Simulation summary

Within r²SCAN (VASP, relaxed, spin orbit: False), In substituting for Ge in plane 3 (site 2, 3 Ge and 1 Si neighbors) at the a-Ni0.50(Si,Ge)0.50/Si0.5Ge0.5 interface, sample 3 is found to have a segregation energy from the bulk of -0.268 eV, a shift of the electron barrier of 0.171 eV and a volume added by the dopant of 3.58 Å³.
B for Si in the film (site 9, with 5 Ti and 1 Si as neighbours) at a contact of amorphous Ti0.50(Si,Ge)0.50 on Si0.5Ge0.5, sample 12 was studied in PET-MAD (a learned potential, unrelaxed), where its segregation energy from the bulk equals 0.156 eV.
substitutional In on Si site 2 of plane 3, with 4 Si nearest neighbors, in sample 1 of an amorphous Ti0.50Si0.50 contact to Si was studied in PET-MAD (a learned potential, unrelaxed), where its segregation energy from the bulk equals 0.0404 eV.
Within PET-MAD (a learned potential, unrelaxed), substitutional sulfur on silicon site 1 of the film, surrounded by 2 Ge and 2 Si atoms, in sample 11 of an amorphous Ti0.50(Si,Ge)0.50 contact to Si0.5Ge0.5 is found to have a segregation energy from the bulk of -1.81 eV.
selenium substituted for silicon at site 5 (next to 1 Ti and 4 Si) in atomic layer 1 of wide sample 6 of an amorphous Ti0.50Si0.50 contact on silicon was studied in PET-MAD (a learned potential, unrelaxed), where its segregation energy from the bulk equals -0.652 eV.
Within PET-MAD (a learned potential, unrelaxed), As for Si in plane 1 (site 3, with 4 Ti and 2 Si as neighbours) at a contact of amorphous Ti0.50Si0.50 on Si, sample 7 is found to have a segregation energy from the bulk of -0.676 eV.
Within HSE06 + SOC, Ga for Ge in the film (site 15, with 6 Ti, 1 Ge and 1 Si as neighbours) at a contact of amorphous Ti0.50(Si,Ge)0.50 on Si0.5Ge0.5, wide sample 3 is found to have a segregation energy from the bulk of -0.415 eV and a shift of the electron barrier of 0.0175 eV.
Within r²SCAN (VASP, relaxed), Se for Ge in plane 3 (site 3, with 2 Ge and 2 Si as neighbours) at a contact of amorphous Ti0.50(Si,Ge)0.50 on Si0.5Ge0.5, sample 10 is found to have a segregation energy from the bulk of -1.34 eV, a shift of the electron barrier of -0.505 eV and a volume added by the dopant of 3.24 Å³.